{"compound": "isolated neutral Cr–Hf atom pair", "system": "lowest-lying state found, classical elastic scattering, repulsive part of the interaction, vs. relative kinetic energy", "method": "scalar-relativistic ωB97M-V", "remark": "not checked against measurements", "elastic momentum-transfer cross section Qm at 100 eV [Å²]": 3.83, "elastic momentum-transfer cross section Qm at 300 eV [Å²]": 2.52, "elastic momentum-transfer cross section Qm at 1000 eV [Å²]": 1.48, "elastic momentum-transfer cross section Qm at 3000 eV [Å²]": 0.807}